Calculated properties

crystal	method	remark	ΔE_rxn (species adsorbed separately) [eV]
the reaction BHCl2* → BHCl* + Cl* on Ru(0001)	rev-vdW-DF2	not checked against measurements	-0.78